Task: estimate the HSE06 result for a (100) film of Rb₂NiH₄ (about 9 Å thick (on the ordered crystal's own axes), with F for the outermost H).
Answer: calculated energy gap 3.5 eV

Q: What does PBEsol give for In₁₀Sn₄Bi(100) [I4/m, #87] (11.2 Å film)?
A: The calculated energy gap is 0.0 eV.

Task: estimate the HISS result for Na₂SrCoO₄(100) [I-4, #82] (11.4 Å film).
Answer: calculated energy gap 3.2 eV

Task: estimate the HSE06 result for Sr₃MgIn₂ [P4/mmm, #123].
Answer: calculated energy gap 0.0 eV

Task: estimate the optB88-vdW result for BaTlAs(11-20) [P3m1, #156] (11.5 Å film).
Answer: calculated energy gap 0.6 eV

Task: estimate the HSE12s result for MnPt₃Cu(001) [Cmcm, #63] (3.9 Å film) (remark: not the ground state).
Answer: calculated energy gap 0.0 eV

Q: What does r2SCAN give for La₄AuAg₂Ga(10-10) [R-3m, #166] (7.6 Å film)?
A: The calculated energy gap is 0.0 eV.

Task: estimate the N12 result for Co₅Pt₂(001) [C2/m, #12] (11.4 Å film).
Answer: calculated energy gap 0.0 eV

Q: What does HSE06 give for the (100) surface of Pd3Se2 [Cmcm] (5.4 Å film)?
A: The calculated energy gap is 0.0 eV.

Task: estimate the r2SCAN result for a (100) film of WCo₂Ni (about 9 Å thick ({110} on the underlying tetragonal axes), with Pt for the outermost Co).
Answer: calculated energy gap 0.0 eV

Task: estimate the HISS result for SrSnS₂(100) [P2₁/m, #11] (4.2 Å film).
Answer: calculated energy gap 2.9 eV

Q: What does HSE06 give for In₃Ga₂P₃Sb₂(010) [Cm, #8] (4.2 Å film)?
A: The calculated energy gap is 2.2 eV.

Task: estimate the HSE06 result for PbCdSnSe₃ [C2, #5].
Answer: calculated energy gap 0.3 eV

Q: What does HSE12 give for ZrSnS₄ [P2₁, #4]?
A: The calculated energy gap is 1.8 eV.

Task: estimate the HSE06 result for Ir₂PdGa₃(110) [P4/mmm, #123] (4.1 Å film).
Answer: calculated energy gap 0.0 eV

Task: estimate the r²SCAN+D3(BJ) result for a sheet of GaCl [C2/m, #12] (2 layers).
Answer: calculated energy gap 1.0 eV

Task: estimate the HSE06 result for Sc₂InS [R-3m, #166].
Answer: calculated energy gap 0.0 eV

Q: What does HSE06+D3 give for a sheet of LuInI6 [C2] (2 layers)?
A: The calculated energy gap is 2.7 eV.

Task: estimate the HISS result for HfNb₂Ga₂(100) [P4/mbm, #127] (7.0 Å film).
Answer: calculated energy gap 0.0 eV

Task: estimate the HSE06 result for TiCuSb(001) [I4/mmm, #139] (13.4 Å film).
Answer: calculated energy gap 0.0 eV

Q: What does HLE17 give for Nb₃MoRu₂ [P4/mmm, #123]?
A: The calculated energy gap is 0.0 eV.

Task: estimate the HSE06 result for RhCu₅(101) [P4/mmm, #123] (10.0 Å film).
Answer: calculated energy gap 0.0 eV

Task: estimate the HSE06 result for the (10-10) surface of Ti2Co3Ge [P63/mmc] (12.5 Å film).
Answer: calculated energy gap 0.0 eV

Q: What does HSE06 give for the (010) surface of Au2GeBi2 [P-1] (18.0 Å film)?
A: The calculated energy gap is 0.0 eV.